PbNa₂Cl₄ (Cmmm, orthorhombic) was studied in WC (remark: doubtful), where its average electron effective mass equals 0.70 m0.

Sr3InO (Pm-3m) was studied in HSE06 hybrid DFT (remark: without LO-TO splitting), where its highest-frequency Γ mode without LO–TO splitting equals 219 1/cm.

HfZrGe2O8 (I-4) was studied in DFT-LDA, where its calculated energy gap equals 4.0 eV.

Within PET-MAD-S 1.6 (machine-learned potential), Al₃GaZn₂O₈ (R-3m, rhombohedral) is found to have a lowest q = 0 optical phonon frequency ν_opt (minus sign if imaginary) of 181.1 1/cm, a lattice thermal conductivity at 300 K, averaged over x, y and z of 22.98 W/(m·K), a κ_ph(300 K) perpendicular to the c axis of 21.46 W/(m·K), a c-axis lattice thermal conductivity at 300 K of 26.02 W/(m·K) and an isotropic average of the lattice thermal conductivity tensor at 300 K in the absence of isotopic disorder of 23.68 W/(m·K).